formula, method, remark, result
elementary step CCHC(C)O* + * → CCHCO* + C* on Ru(10-15), harmonic transition-state theory on rev-vdW-DF2, this method missed its lab check on barriers, "log10 of the forward rate constant in s⁻¹ (200 °C) -0.3; log10 of the forward rate constant in s⁻¹ (300 °C) 2.0; log10 of the forward rate constant in s⁻¹ (400 °C) 3.7; log10 of the backward rate constant in s⁻¹ (300 °C, per site at unit coverages) 3.0"
reaction Ti(CH3)Cl3* + Al* → Ti(CH3)Cl2* + AlCl* on Al-terminated γ-TiAl(110), harmonic transition-state theory on rev-vdW-DF2, this method missed its lab check on barriers, "log10 of the forward rate constant in s⁻¹ (200 °C, per site at unit coverages) 10.3; log10 of the forward rate constant in s⁻¹ (300 °C, per site at unit coverages) 10.7; log10 of the forward rate constant in s⁻¹ (400 °C, per site at unit coverages) 11.0; log10 of the backward rate constant in s⁻¹ (300 °C, per site at unit coverages) 6.6"
reaction cyclo[CH(SiH)CHCHCHCH]* → (Cp)* + SiH* on Si-terminated NiSi2(111), harmonic transition-state theory on rev-vdW-DF2, this method missed its lab check on barriers, "log10 of the forward rate constant in s⁻¹ (200 °C) 9.1; log10 of the forward rate constant in s⁻¹ (300 °C) 10.0; log10 of the forward rate constant in s⁻¹ (400 °C) 10.6; log10 of the backward rate constant in s⁻¹ (300 °C, per site at unit coverages) 10.0"
surface dissociation step CH3CHCH2* + * → CH3CHCH* + H* on Co/Si-terminated CoSi2(110), harmonic transition-state theory on r²SCAN+rVV10//rev-vdW-DF2, "the same calculation in rev-vdW-DF2 missed its lab check on barriers; the barrier may be too low, as DFT didn't follow the whole path", "log10 of the forward rate constant in s⁻¹ (200 °C) 3.3; log10 of the forward rate constant in s⁻¹ (300 °C) 4.9; log10 of the forward rate constant in s⁻¹ (400 °C) 6.1; log10 of the backward rate constant in s⁻¹ (300 °C, per site at unit coverages) 4.3; log10 of the reaction probability per collision from the gas (300 °C) -0.3"
*CH3CHCH2 → *CH2CHCH2 + *H over Rh(111), harmonic transition-state theory on r²SCAN+rVV10//rev-vdW-DF2, the same calculation in rev-vdW-DF2 missed its lab check on barriers; the slab's lower magnetic state isn't used, "log10 of the forward rate constant in s⁻¹ (200 °C) 10.1; log10 of the forward rate constant in s⁻¹ (300 °C) 10.5; log10 of the forward rate constant in s⁻¹ (400 °C) 10.8; log10 of the backward rate constant in s⁻¹ (300 °C, per site at unit coverages) 5.8; log10 of the reaction probability per collision from the gas (300 °C) 0.0"
cyclo[CCCH2CH2CCCH2CH]* + O* → cyclo[CCCH2CHCCCHCH2]* + OH* on Ir(211), harmonic transition-state theory on RPBE//rev-vdW-DF2, -, "log10 of the forward rate constant in s⁻¹ (200 °C, per site at unit coverages) -4.6; log10 of the forward rate constant in s⁻¹ (300 °C, per site at unit coverages) -1.5; log10 of the forward rate constant in s⁻¹ (400 °C, per site at unit coverages) 0.6; log10 of the backward rate constant in s⁻¹ (300 °C, per site at unit coverages) -0.1"
*BH3 → *BH2 + *H over Mo(111), harmonic transition-state theory on rev-vdW-DF2, this method missed its lab check on barriers, "log10 of the forward rate constant in s⁻¹ (200 °C) 10.8; log10 of the forward rate constant in s⁻¹ (300 °C) 11.2; log10 of the forward rate constant in s⁻¹ (400 °C) 11.5; log10 of the backward rate constant in s⁻¹ (300 °C, per site at unit coverages) 8.3; log10 of the reaction probability per collision from the gas (300 °C) 0.0"
SiH3I* ⟶ SiH2I* + H* at the Si-terminated (011) facet of IrSi (lattice constants b < a < c), harmonic transition-state theory on RPBE//rev-vdW-DF2, "the saddle has no imaginary mode on a rigid slab; it probably has a faster way to split; the saddle is mainly another motion than the bond's breaking; the reactant is unbound in this method, so this means little", log10 of the forward rate constant in s⁻¹ (200 °C) 12.1; log10 of the forward rate constant in s⁻¹ (300 °C) 12.2; log10 of the forward rate constant in s⁻¹ (400 °C) 12.2